Compound & Space group & Method & Result \\
\hline
CaRu$_2$V & #123 & r²SCAN & nearest-neighbour V–Ru distance 2.56 Å; nearest-neighbour Ca–Ru distance 3.01 Å \\
AgLaSe$_2$ & #113 & r2SCAN+rVV10 & nearest-neighbour Ag–Se distance 2.75 Å; nearest-neighbour La–Se distance 2.95 Å \\
NaCHN$_4$·H$_2$O & #51 & r2SCAN+rVV10 & nearest-neighbour O–H distance 0.98 Å; nearest-neighbour C–H distance 1.08 Å; NN N–N separation 1.30 Å; nearest-neighbour C–N distance 1.33 Å; nearest-neighbour Na–O distance 2.35 Å \\
BiCaO$_6$Y$_2$ & #146 & r²SCAN & nearest-neighbour Y–O distance 2.23 Å; nearest-neighbour Bi–O distance 2.27 Å; nearest-neighbour Ca–O distance 2.32 Å \\